Simulation summary

crystal & theory & remark & dissociation energy D_0 [eV] \\
\hline
removal of one neutral fluorine atom from gaseous ReF4⁻ to leave ReF3⁻ & ωB97M-V//ωB97X-D3(BJ) & not checked against measurements; a ground state's spin is unsure & 5.81 \\
gas-phase dissociation AlCl2(NHtBu)⁻ → AlCl(NHtBu) + Cl⁻ & ωB97M-V//ωB97X-D3(BJ) & not checked against measurements & 2.17 \\